SnBr2 (C2221)
functional: r2SCAN+rVV10
calculated electronic band gap: 2.25 eV
expt.: SnBr2 (Pnma): band gap = 3.4 eV

POBr3 (Pnma)
functional: r2SCAN+D4
density: 3.23 g/cm3
decomposition energy (negative if stable): 10 meV per atom
expt.: POBr3 (phase not stated): density = 3.428 g/cm³ (90 K)

HfNiB2 (Pnma)
functional: DFT-r2SCAN
density: 10.54 g/cm3
decomposition energy (negative if stable): 62 meV per atom
crystal binding energy relative to isolated atoms: 6.63 eV atom⁻¹
electronic DOS g(EF): 0.42 per eV per atom

Ra(N3)2 (C2/c), compare: mixture
functional: PBEsol against the same mixture
E(compound) − E(competing-phase mixture) in PBEsol: 23 meV per atom